zinc-blende silicon carbide, Mn-for-Si substitution (Mn_Si), total spin moment of 3 μB in the 0 charge state and 4 μB in the -1 charge state by DD-r2SCAN (remark: from an extrapolated curve; such barriers missed their lab check, and real ones can be far lower) => classical capture barrier from the configuration-coordinate curves (electron capture at charge 0) 0.16 eV, classical capture barrier from the configuration-coordinate curves (hole capture at charge -1) 1.83 eV